Computed values

1. Y₂N (P-3m1, trigonal), non-spin-polarized: rev-vdW-DF2 formation energy from the elements -1.18 eV atom⁻¹
2. Nb₃₆PtGa₁₇C₁₈ (P-6m2, hexagonal): r2SCAN formation energy from the elements -0.60 eV atom⁻¹
3. Co₈Pt (I4/mmm, tetragonal): r2SCAN formation energy from the elements -0.02 eV atom⁻¹
4. La4AuBr5 (C2/m): r2SCAN+rVV10 formation energy from the elements -1.71 eV atom⁻¹
5. MnIn17Mo3O36 (P1): r2SCAN formation energy from the elements -1.88 eV atom⁻¹
6. ThSnN (P4/nmm, tetragonal): r2SCAN formation energy from the elements -1.36 eV atom⁻¹
7. ScNiBN (P4/nmm, tetragonal): r2SCAN formation energy from the elements -1.22 eV atom⁻¹
8. LuYIr₈B₈ (P-4m2, tetragonal): r2SCAN formation energy from the elements -0.54 eV atom⁻¹
9. MnPt₂Al₄ (R-3m, rhombohedral): r2SCAN formation energy from the elements -0.89 eV atom⁻¹
10. Y₈Si₁₁N (Imm2, orthorhombic), non-spin-polarized: r2SCAN formation energy from the elements -0.70 eV atom⁻¹
11. crednerite CuMnO₂: r2SCAN+U+rVV10 formation energy from the elements -1.50 eV atom⁻¹
12. CaY2BeO5 (Pna21): r2SCAN formation energy from the elements -3.50 eV atom⁻¹
13. Mn3CoP4 (Pm): r2SCAN formation energy from the elements -0.55 eV atom⁻¹
14. CoMn2O4 (I41/amd): r2SCAN+U+rVV10 formation energy from the elements -1.83 eV atom⁻¹
15. ZnAu₂O₄ (I4₁/amd, tetragonal): r2SCAN+U+rVV10 formation energy from the elements -0.56 eV atom⁻¹
16. Ca₃ZnNi₄(SO₄)₈ (C2/m, monoclinic): r2SCAN+U formation energy from the elements -1.88 eV atom⁻¹
17. CuHg2GaSe4 (I-42m): PBEsol formation energy from the elements -0.32 eV atom⁻¹
18. InCr(BO₃)₂ (R-3, rhombohedral): r2SCAN+U+rVV10 formation energy from the elements -2.46 eV atom⁻¹
19. Cu₃Ir₃S₈ (R-3m, rhombohedral): r2SCAN formation energy from the elements -0.42 eV atom⁻¹
20. DyTiSi (P4/nmm, tetragonal): r2SCAN formation energy from the elements -0.74 eV atom⁻¹
21. θ-Al2O3 (C2/m): PBEsol formation energy from the elements -3.06 eV atom⁻¹ [expt.: Al2O3 (α, R-3c): formation enthalpy = -1675.7 kJ/mol, or -3.4735 eV/atom]
22. KCdB₃O₆ (C2/c, monoclinic): r2SCAN formation energy from the elements -2.34 eV atom⁻¹
23. HfGaGe (Cmcm, orthorhombic): r2SCAN formation energy from the elements -0.50 eV atom⁻¹
24. MnGe₂O₆ (P4₂/mnm, tetragonal): HSE06 formation energy from the elements -1.67 eV atom⁻¹